DFT results

When Cs₅Ag₅ZnAs₄ (space group P2/m, no. 10) is calculated with r2SCAN meta-GGA, the formation energy is -0.42 eV/atom. When Co₄Rh₇Zn₂Ga₆Ge (space group P4/mmm, no. 123) (double counting: fixed, bands: r2scan, kelvin: 600) is calculated with r2SCAN+DMFT at 600 K with a fixed double counting, paramagnetic, the paramagnet's gap by DMFT is 0.0 eV, the paramagnet's largest lasting local moment along one axis by DMFT is 0.91 μB and the largest instantaneous local moment along one axis by DMFT is 1.57 μB. When Fe3GaO6 (space group Cm) is calculated with r2SCAN+U, the gain of a spin spiral over the lowest collinear order is 4.4 meV per magnetic atom, the twist of the spin spiral is 256 ° per nm, the period of the spin spiral is 14 Å and the angle from collinear of the spiral's nearest spins that turn is 78 °. We ran r2SCAN meta-GGA on GdCu₃O₃ (space group P6₃/mmc, no. 194) and found that its largest atomic moment is 6.85 μB, its magnetisation is 0.08 T, its size of the spin polarisation at Fermi level is 22 % and its lead of parallel spins over the best other order is -13 meV per magnetic atom.